At the r2SCAN meta-GGA level, CsRbSeO4 (#164) shows an E_f of -1.53 eV per atom.

At the r2SCAN meta-GGA level, Si3P2 (#12) shows a cell volume per atom of 22.8 Å^3/atom.

At the r2SCAN+rVV10 level, Sc7Ru6Cl2 (#139) shows a cell volume per atom of 17.0 Å^3/atom.

At the r2SCAN meta-GGA level, BiSCl (#62) shows a magnetization M of 0.00 Bohr magnetons per atom.

At the Boltzmann equation in PET-MAD, on a structure that the potential relaxed and DFT didn't level, IrAsTe (#31) (temperature: 300) shows a ratio of coherences' conductivity κC to total lattice thermal conductivity at room temperature (Boltzmann equation, machine-learned force field) of 0.0 %, a MLIP-BTE ratio of four-phonon to total scattering for heat-conducting modes at room temperature of 3 % and a MFP below which phonons contribute 50% of κ_lat at room temperature (ML potential, BTE) of 114.7 nm.

According to G0W0@r2SCAN, K2Ti(BO3)2 (R-3m) has a computed Eg,dir − Eg (G0W0, no excitonic effects) of 0.00 eV.

According to r2SCAN meta-GGA, NbSiS4 (P-3m1) has an α_sol (flat surface) of 70 %, a visible light transmittance of a film 200 nm thick of 10 %, a second-highest principal plasma energy divided by the highest of 1, a R(555 nm) of 16 %, a Q_LSP (−ε′/ε″) at 555 nm of 0.00 and a 555 nm reflectivity contrast between light polarizations of 10 points.

According to r2SCAN meta-GGA, KTm2PS2 (P-3m1) has a cell volume per atom of 23.9 Å^3/atom.

According to r2SCAN meta-GGA, Mg2TaN3 (#12) (remark: without LO-TO splitting) has a maximum zone-center phonon frequency (no LO-TO splitting) of 730 cm-1.

At the r2SCAN meta-GGA level, PtTl2 (#140) shows a r2SCAN resistivity of a square wire of width 8 nm at room temperature of 50.6 μΩ-cm.

At the r2SCAN+rVV10 level, Bi4SnSe7 (#164) shows a cell volume per atom of 28.7 Å^3/atom.

At the r2SCAN meta-GGA level, NiPdZn2 (#139) shows a mass density of 9.58 g/cm^3, a formation energy with respect to competing phases of 36 meV/atom, a cohesion energy of 3.31 eV per atom and a density of states at the Fermi level of 0.24 per eV per atom.

At the r2SCAN meta-GGA level, Li7(CN2)3(N3) (#2) shows a computed min. direct gap of 4.46 eV.

At the scattering in proportion to the density of states in r2SCAN with spin-orbit coupling level, NdZnPO (#166) (temperature: 600, doping: 20) shows a S (n-type, 10²⁰ cm⁻³, 600 K, τ ∝ 1/DOS) of -257 μV K⁻¹ and a thermopower at p = 10²⁰ cm⁻³ and T = 600 K with a scattering rate proportional to the density of states of 175 μV K⁻¹.

According to HSE06 hybrid DFT, RbTlH2S2 (I4/m) has a cell volume per atom of 22.6 Å^3/atom.

At the r2SCAN meta-GGA level, Hg6Sb2OF12 (#1) shows a mass density of 7.05 g/cm^3, a formation energy with respect to competing phases of 47 meV/atom and a cohesion energy of 2.76 eV per atom.

At the r2SCAN+rVV10 level, Rb2MgSiS4 (#5) shows a magnetization M of 0.00 Bohr magnetons per atom.

At the r2SCAN+D4 level, BiSeCl (#12) shows a mass density of 5.89 g/cm^3 and a formation energy with respect to competing phases of 26 meV/atom.

At the r2SCAN meta-GGA level, TiPdSb (#216) shows an α_sol (flat surface) of 57 %, a Q_LSP (−ε′/ε″) at 633 nm of 0.00, a R(633 nm) of 44 %, a visible light transmittance of a film 10 nm thick of 24 %, a 633 nm reflectivity contrast between light polarizations of 1 points and a second-highest principal plasma energy divided by the highest of 1.

At the r2SCAN+rVV10 level, Hg2Sb3Cl (C2/c) shows a magnetization M of 0.00 Bohr magnetons per atom.

At the r2SCAN meta-GGA level, MgB8O6 (#12) shows a magnetization M of 0.00 Bohr magnetons per atom.

At the r2SCAN, for the best-conducting or the mean polarisation level, LiMgIn2 (I4/mmm) shows a lowest plasmon resonance energy (max-conductivity or avg. polarization) of 11.52 eV.

According to r2SCAN+rVV10, RbPt2S3 (#166) has a cell volume per atom of 23.8 Å^3/atom.

According to the Bethe-Salpeter equation (on r2SCAN's bands), SrMgBe2H8 (#147) has a lowest singlet exciton binding energy from the Bethe–Salpeter equation of 0.938 eV, a first bright exciton energy above S1 of 0.000 meV, a total oscillator strength f_tot of the first bright exciton of 1.44 per nm³, an oscillator strength f of the lowest-energy bright exciton, maximized over light polarization of 2.2 per nm³ and an exciton singlet–triplet splitting of 300.5 meV.